Calculated properties

GGA-PBEsol gives Ta2MoGa [P4/mmm, tetragonal] a formation enthalpy of -0.18 eV atom⁻¹.

GGA-PBEsol gives the Tb2BiO2(101) surface [I4/mmm, tetragonal] (thickness t = 7.4 Å) a magnetic moment of 2.38 μ_B/atom.

GGA-PBEsol predicts that TiTaNb2Co8 [P-4m2, tetragonal] has an a of 4.683 Å and a cell length c of 6.624 Å.

LDA predicts that Bi substituting for Te in W2Se3Te [Pmm2] (1 in 4) (remark: doubtful: it includes the strain energy of another functional's geometry) has a substitutional energy of 1.57 eV.

r²SCAN+rVV10 predicts that the (11-20) surface of Ni2AuInSb [P3m1] (8.5 Å film) has a surface energy of 1.24 J m-2.

HSE03 gives the (100) facet of Ni2Si (dinickel silicide) [P4/nmm, tetragonal] (thickness t = 5.1 Å) a density of electronic states g(E) within roughly 0.2 eV on either side of the Fermi level of 0.235 states/eV per atom.

r²SCAN gives Cd replacing In (Cd_In) in Mg2HfIn [P4/mmm, tetragonal] (substitution level 1/8) a density of electronic states g(E) within roughly 0.4 eV on either side of the Fermi level of 0.438 states/eV per atom.

HLE16 gives Zn4SSe3 [P-43m, cubic] a calculated largest spacing between adjacent energy levels near the Fermi level of 2.827 eV and a calculated occupied-unoccupied gap of 2.827 eV.

OFR2 predicts that MnFePtNi [Imm2, orthorhombic] has a density of electronic states g(E) within roughly 0.4 eV on either side of the Fermi level of 1.128 states/eV per atom and a maximum atom-resolved spin moment of 3.101 Bohr magnetons.

r²SCAN+rVV10 gives the (11-20) surface of Sc4ZnC2Bi [P-6m2] (6.7 Å film) an electron work function of 3.07 eV.

HSE06 predicts that a neutral native Ba interstitial (Ba_i) in K2BaTa3O9 [P-3m1, trigonal] (periodic cell with 30 atoms) has a density of electronic states g(E) within roughly 0.4 eV on either side of the Fermi level of 0.167 states/eV per atom.

r²SCAN gives Cu replacing Fe (Cu_Fe) in FeNiSnO4 [Imma, orthorhombic] (substitution level 1/4) a DOS spin polarization near EF of -61.98 %, a net spin magnetization integrated over the cell of 5.012 Bohr magnetons and a maximum atom-resolved spin moment of 3.564 Bohr magnetons.

GGA-PBEsol predicts that RaMg2S3 [Immm, orthorhombic] has a calculated minimum direct band gap of 2.495 eV.

r²SCAN gives Mo substituting for W (site 2 of 2) in W2Ru3Co3 [P-6m2] (1 in 6) a density of electronic states g(E) within roughly 0.4 eV on either side of the Fermi level of 0.818 states/eV per atom.

HSE06 predicts that Sc4Sb3Se [Cmmm, orthorhombic] has a density of electronic states g(E) within roughly 0.4 eV on either side of the Fermi level of 0.266 states/eV per atom.

r²SCAN gives YSc5Ga6O18 [P3, trigonal] (remark: doubtful) a direction-averaged hole mass mh (harmonic mean) of 2.320 m_0.

HSE06+D3(BJ) gives a sheet of TaNi2S3 [P21/m] (1 layer) an electron work function of 5.68 eV.

GGA-PBEsol predicts that Co5NiGa6 [Cmmm] has an incompressibility of 193 GPa.

r²SCAN+rVV10 predicts that the NbNi3(0001) surface [R-3m, rhombohedral] (thickness t = 12.8 Å) has a surface energy of 2.61 J m-2.

r²SCAN+D3(BJ)-ATM predicts that the ScSH(11-20) surface [P-6m2, hexagonal] (thickness t = 5.2 Å) has a calculated band-gap energy of 1.25 eV.

PBEsol+DMFT predicts that the CoPt2Ni(11-20) surface [R-3m, rhombohedral] (thickness t = 5.3 Å) has a highest long-lived on-site d-electron moment in the paramagnetic (PM) phase of 1.836 Bohr magnetons and a largest equal-time local magnetic moment of any d shell of 2.003 Bohr magnetons.

HSEsol gives Ba2Pt3PdZn4 [P-4m2] a density of electronic states g(E) within roughly 0.4 eV on either side of the Fermi level of 0.269 states/eV per atom.

vdW-DF-cx gives the (100) surface of φ-AgIn2 [I4/mcm] (6.8 Å film) (remark: doubtful: it includes the strain energy of another functional's geometry) a surface energy of 0.80 J m-2.

LDA predicts that the BaMg2FeH8(10-10) surface [P-3m1, trigonal] (thickness t = 11.7 Å) has a surface energy of 0.61 J m-2.